First-principles data

Task: estimate the r²SCAN+rVV10 result for C10H18AuClCuN4O4 (space group C2221).
Answer: heat of formation -0.11 eV/atom

Q: What does r2SCAN meta-GGA give for RhAgZn2 (space group P4/mmm)?
A: The free-carrier plasma frequency is 4.92 eV, the vF,rms is 8.20 ×10⁵ m/s, the product of electrical resistivity ρ and carrier mean free path λ is 17.3 ×10⁻¹⁶ Ω m², the ħω_p,min is 4.57 eV, the maximum plasma energy ħω_p is 5.54 eV and the resistivity × MFP along the best axis is 13.4 ×10⁻¹⁶ Ω m².

Task: estimate the r2SCAN meta-GGA result for scottyite (Cu2BaSi2O7).
Answer: separation of the two highest valence bands in the VBM spin channel 0.00 eV

Q: What does r2SCAN meta-GGA give for V2Ni9Sb (space group P4/mmm)?
A: The elastic stiffness C11 is 304 GPa, the elastic stiffness C12 is 165 GPa, the elastic stiffness C13 is 168 GPa, the elastic stiffness C33 is 283 GPa, the elastic stiffness C44 is 94.4 GPa and the elastic stiffness C66 is 125 GPa.

Q: What does r²SCAN+rVV10 give for HgGe2Br4 (space group Cm)?
A: The mean net atomic charge of Hg from Bader analysis is 0.12 e, the mean net atomic charge of Ge from Bader analysis is 0.91 e and the mean net atomic charge of Br from Bader analysis is -0.49 e.

Q: What does r2SCAN meta-GGA give for IrRh2Y5 (space group Pbam, No. 55)?
A: The ε2 at 0.5 eV excluding the intraband (Drude) term is 59, the ε2 at 0.75 eV excluding the intraband (Drude) term is 46, the ε2 at 1 eV excluding the intraband (Drude) term is 36, the ε2 at 1.25 eV excluding the intraband (Drude) term is 32, the ε2 at 1.5 eV excluding the intraband (Drude) term is 23 and the ε2 at 2 eV excluding the intraband (Drude) term is 15.

Q: What does r2SCAN meta-GGA give for Pt6Pd5Nb (space group Immm, No. 71)?
A: The nearest-neighbour Pd–Pt distance is 2.74 Å, the nearest-neighbour Nb–Pt distance is 2.75 Å, the shortest Pd–Pd bond length is 2.75 Å and the shortest Pt–Pt bond length is 2.76 Å.

Q: What does r2SCAN meta-GGA give for La3CuGe2 (space group Pnma)?
A: The La 5d contribution to N(EF) in states per eV per La atom is 0.59, the La 4f contribution to N(EF) in states per eV per La atom is 0.054, the Cu 3d contribution to N(EF) in states per eV per Cu atom is 0.064, the Ge 4s contribution to N(EF) in states per eV per Ge atom is 0.008 and the Ge 4p contribution to N(EF) in states per eV per Ge atom is 0.13.